Computed values

- Ru-site Be in amorphous Ru<sub>80</sub>P<sub>20</sub>, arithmetic mean over sites: PBEsol on r2SCAN geometries (remark: not checked against measurements; a learned potential made the glass; sites were chosen for an easy hop of the host's atom) binding energy to a neighboring Ru vacancy (positive = attractive) 0.02 eV